| Formula | System | Functional | Remark | Result |
|---|---|---|---|---|
| the reaction RhF6* → RhF5* + F* on Rh(111) precovered with 6.0 NH per nm² | 1.01 nm² cell | optB88-vdW//rev-vdW-DF2 | the same calculation in rev-vdW-DF2 missed its lab check on clean surfaces' barriers; the layer rearranges into a higher form than its reference, and a lower one may exist | activation energy (Ea) relative to the adsorbed reactant state 0.74 eV |
| CH3CH2I(ads) → C2H5(ads) + I(ads) on Mo(110) at a (CH3)3CN precoverage of 2.9 nm⁻² | cell cross-section 1.75 nm^2 | optB88-vdW//rev-vdW-DF2 | the same calculation in rev-vdW-DF2 missed its lab check on clean surfaces' barriers | activation energy (Ea) relative to the adsorbed reactant state 0.31 eV; reverse activation barrier from the separately adsorbed products 2.23 eV |
| reaction Ru(cymene)(tmm)* → Ru(CH2C(CH)CH2)(cymene)* + H* on Ru(0001) precovered with 5.0 O per nm² | 1.59 nm² cell, cymene: p-cymene, tmm: trimethylenemethane | RPBE//rev-vdW-DF2 | the barrier may be too low, as DFT didn't follow the whole path; the reactant is unbound in this method, so this means little | activation energy (Ea) relative to the adsorbed reactant state 0.65 eV |
| cyclo[CH2CH2CH2CH2CH2]* → cyclo[CH2CH2CH2CH2CH]* + H* on Ir(100) | - | rev-vdW-DF2 | this method missed its lab check | activation energy (Ea) relative to the adsorbed reactant state 0.39 eV; TS energy vs. gas-phase reactant -0.30 eV |
| reaction Al(N(CH3)3)* → Al* + N(CH3)3* on Al/Cu-terminated θ-CuAl2(101) | - | optB88-vdW//rev-vdW-DF2 | the same calculation in rev-vdW-DF2 missed its lab check | activation energy (Ea) relative to the adsorbed reactant state 0.67 eV |
| CH3CHCH* → CH3CCH* + H* on the Al-terminated NiAl(100) surface | - | r2SCAN+rVV10//rev-vdW-DF2 | the same calculation in rev-vdW-DF2 missed its lab check | activation energy (Ea) relative to the adsorbed reactant state 0.37 eV |